DFT results

* gas-phase GeH4 activation by Rh(acac) leading to the oxidative addition product RhH(GeH3)(acac), acac: acetylacetonate: ωB97X-D3(BJ) length of the germanium–hydrogen bond that reacts in the second reactant 1.53 Å, Mayer bond order of the reacting Ge-H bond in the second reactant 0.96, charge on the germanium centre in the second reactant by Hirshfeld partitioning 0.24 e
* intermediate in the aqueous oxidation of the Ge-H bond of Ge(SiH3)(OH)2-H (a cluster model of SiGe) by H2O2, 3 further explicit waters, etchant at 1 mol/L, multistep oxidation; at this point: adduct: B3LYP-D4/C-PCM Ge–H(leaving group) distance 1.542 Å